{"formula": "Sr2SeI2", "sg": "P-3m1, trigonal", "case": "cell parameters taken from Sr2TeI2", "xc": "HSE06+D3", "lowest optical-branch frequency at the BZ center (negative for an imaginary mode) [cm⁻¹]": 40.53}
{"formula": "Na2Pt3Se4", "sg": "Fmmm, orthorhombic", "xc": "PET-OMat-S (machine-learned potential)", "remark": "doubtful: it relaxed to a cell whose proportions differ from the given one's by over 8%", "lowest optical-branch frequency at the BZ center (negative for an imaginary mode) [cm⁻¹]": -57.06}
{"formula": "half-Heusler ZrRuTe", "case": "+0.8% [111] uniaxial strain", "xc": "PET-OMat-S (machine-learned potential)", "lowest optical-branch frequency at the BZ center (negative for an imaginary mode) [cm⁻¹]": 171.2}
{"formula": "ScZrRhCu", "sg": "F-43m, cubic", "case": "(001) in-plane biaxial strain of +2.25%, no out-of-plane cell relaxation", "xc": "HSE", "lowest optical-branch frequency at the BZ center (negative for an imaginary mode) [cm⁻¹]": 48.85}
{"formula": "AlB2-type zirconium diboride", "sg": "P6/mmm, hexagonal", "case": "+6.75% shear, axes [11-20] and [1-100]", "xc": "SOGGA", "lowest optical-branch frequency at the BZ center (negative for an imaginary mode) [cm⁻¹]": 439.5}
{"formula": "Pb4AsI5", "sg": "C2/m, monoclinic", "xc": "GGA-PBEsol", "lowest optical-branch frequency at the BZ center (negative for an imaginary mode) [cm⁻¹]": 22.36}
{"formula": "La5Ga", "sg": "Cmmm, orthorhombic", "xc": "PET-OMat-S (machine-learned potential)", "lowest optical-branch frequency at the BZ center (negative for an imaginary mode) [cm⁻¹]": 37.58}
{"formula": "CuGa3As2Te2", "sg": "P-4m2, tetragonal", "xc": "SevenNet-l3i5 (machine-learned potential)", "lowest optical-branch frequency at the BZ center (negative for an imaginary mode) [cm⁻¹]": 48.91}
{"formula": "rhombohedral bismuth", "sg": "R-3m, rhombohedral", "case": "+1.6% equibiaxial strain in (11-20)", "xc": "GGA-PBEsol", "lowest optical-branch frequency at the BZ center (negative for an imaginary mode) [cm⁻¹]": 67.55}
{"formula": "PdAg2", "sg": "P-3m1, trigonal", "xc": "DFT-LDA", "lowest optical-branch frequency at the BZ center (negative for an imaginary mode) [cm⁻¹]": 70.89}
{"formula": "HfV4", "sg": "C2/m", "case": "on the lattice of HfNb4", "xc": "HSE", "lowest optical-branch frequency at the BZ center (negative for an imaginary mode) [cm⁻¹]": -101.7}
{"formula": "RuPb4P4", "sg": "P1", "xc": "GGA-PBEsol", "lowest optical-branch frequency at the BZ center (negative for an imaginary mode) [cm⁻¹]": 48.68}
{"formula": "NaCa3Zn2", "sg": "P4mm, tetragonal", "xc": "GGA-PBEsol", "lowest optical-branch frequency at the BZ center (negative for an imaginary mode) [cm⁻¹]": 49.37}
{"formula": "ZrSnO4", "sg": "I-4m2, tetragonal", "xc": "r²SCAN", "lowest optical-branch frequency at the BZ center (negative for an imaginary mode) [cm⁻¹]": 145.8, "isotropic average of the lattice thermal conductivity tensor at 300 K [W/m-K]": 19.12, "phonon thermal conductivity perpendicular to the c-axis at 300 K [W/m-K]": 22.79, "lattice thermal conductivity (κxx + κyy + κzz)/3 at 300 K with one isotope per element [W/m-K]": 19.44}
{"formula": "Cd2Zn4SeTe5", "sg": "P3m1", "xc": "PET-OMAD-S (machine-learned potential)", "lowest optical-branch frequency at the BZ center (negative for an imaginary mode) [cm⁻¹]": 23.04, "isotropic average of the lattice thermal conductivity tensor at 300 K [W/m-K]": 3.114, "phonon thermal conductivity perpendicular to the c-axis at 300 K [W/m-K]": 3.254, "κL along the c axis at 300 K [W/m-K]": 2.833, "lattice thermal conductivity (κxx + κyy + κzz)/3 at 300 K with one isotope per element [W/m-K]": 3.168}
{"formula": "TiIr2In", "sg": "Fm-3m, cubic", "xc": "GGA-PBEsol", "lowest optical-branch frequency at the BZ center (negative for an imaginary mode) [cm⁻¹]": 59.81}
{"formula": "LaBiO2Te", "sg": "I4mm, tetragonal", "xc": "MACE-MPA-0+D3(BJ) (machine-learned potential)", "lowest optical-branch frequency at the BZ center (negative for an imaginary mode) [cm⁻¹]": 57.01}
{"formula": "ruarsite (RuAsS)", "xc": "r²SCAN", "lowest optical-branch frequency at the BZ center (negative for an imaginary mode) [cm⁻¹]": 143.5}
{"formula": "SrCu", "sg": "R-3m, rhombohedral", "case": "-3% [0001] uniaxial strain", "xc": "SevenNet-l3i5 (machine-learned potential)", "lowest optical-branch frequency at the BZ center (negative for an imaginary mode) [cm⁻¹]": 72.76}
{"formula": "Rh4Ni", "sg": "Immm, orthorhombic", "xc": "r²SCAN", "lowest optical-branch frequency at the BZ center (negative for an imaginary mode) [cm⁻¹]": 117.6}
{"formula": "Cu2PS4", "sg": "I-42m, tetragonal", "case": "+2.4% equibiaxial strain in (001)", "xc": "GGA-PBEsol", "lowest optical-branch frequency at the BZ center (negative for an imaginary mode) [cm⁻¹]": 92.67}
{"formula": "Na3WO3F3", "sg": "R3, rhombohedral", "case": "+2.4% uniaxial deformation along [0001], cell otherwise fixed", "xc": "r²SCAN", "lowest optical-branch frequency at the BZ center (negative for an imaginary mode) [cm⁻¹]": 128.2, "average high-frequency dielectric constant": 2.365, "isotropically averaged refractive index n(λ → ∞)": 1.538, "optical birefringence (extraordinary minus ordinary)": -0.080}
{"formula": "Ta2Au", "sg": "Fmmm", "case": "on the lattice of Ta2Pd", "xc": "HSE", "lowest optical-branch frequency at the BZ center (negative for an imaginary mode) [cm⁻¹]": 82.04}
{"formula": "Ta2O5", "sg": "Cmmm", "case": "+3.6% shear strain between [100] and [010]", "xc": "GGA-PBEsol", "lowest optical-branch frequency at the BZ center (negative for an imaginary mode) [cm⁻¹]": 16.99, "isotropic average of the lattice thermal conductivity tensor at 300 K [W/m-K]": 12.52, "lattice thermal conductivity (κxx + κyy + κzz)/3 at 300 K with one isotope per element [W/m-K]": 12.52, "expt.": "Ta2O5 (phase not stated): thermal conductivity = 0.12 W/(m K) (cross-plane, 0.5-2.0 um sputtered film on silicon)"}
{"formula": "Cd3Hg3SeTe5", "sg": "Pmm2, orthorhombic", "xc": "r²SCAN", "lowest optical-branch frequency at the BZ center (negative for an imaginary mode) [cm⁻¹]": 13.63, "isotropic average of the lattice thermal conductivity tensor at 300 K [W/m-K]": 0.779, "lattice thermal conductivity (κxx + κyy + κzz)/3 at 300 K with one isotope per element [W/m-K]": 0.781}
{"formula": "Bi2Te2O7", "sg": "C2/m", "case": "+2% uniaxial strain along [100]", "xc": "r²SCAN", "lowest optical-branch frequency at the BZ center (negative for an imaginary mode) [cm⁻¹]": -60.67, "average high-frequency dielectric constant": 4.739, "isotropically averaged refractive index n(λ → ∞)": 2.177}
{"formula": "Mg2HfZn3", "sg": "P4/mmm, tetragonal", "xc": "HSE", "lowest optical-branch frequency at the BZ center (negative for an imaginary mode) [cm⁻¹]": 84.96}
{"formula": "ZrGe2O6", "sg": "P-31m, trigonal", "xc": "r²SCAN", "lowest optical-branch frequency at the BZ center (negative for an imaginary mode) [cm⁻¹]": 181.8, "average high-frequency dielectric constant": 4.276, "isotropically averaged refractive index n(λ → ∞)": 2.068, "optical birefringence (extraordinary minus ordinary)": 0.004}
{"formula": "Hg2STe", "sg": "R3m", "xc": "r²SCAN", "lowest optical-branch frequency at the BZ center (negative for an imaginary mode) [cm⁻¹]": 15.89}
{"formula": "Ga3AlSb2P2", "sg": "Cmm2, orthorhombic", "xc": "PET-OMAD-S (machine-learned potential)", "lowest optical-branch frequency at the BZ center (negative for an imaginary mode) [cm⁻¹]": 62.64, "isotropic average of the lattice thermal conductivity tensor at 300 K [W/m-K]": 18.27, "lattice thermal conductivity (κxx + κyy + κzz)/3 at 300 K with one isotope per element [W/m-K]": 18.66}
{"formula": "yttrium niobate (YNbO4)", "sg": "Cmmm, orthorhombic", "xc": "SevenNet-l3i5+D3(BJ) (machine-learned potential)", "lowest optical-branch frequency at the BZ center (negative for an imaginary mode) [cm⁻¹]": -195.9}
{"formula": "BaSrHf2O6", "sg": "R3, rhombohedral", "case": "at p = 2.5 GPa", "xc": "r²SCAN", "lowest optical-branch frequency at the BZ center (negative for an imaginary mode) [cm⁻¹]": 108.5, "average high-frequency dielectric constant": 3.758, "isotropically averaged refractive index n(λ → ∞)": 1.939, "optical birefringence (extraordinary minus ordinary)": -0.078}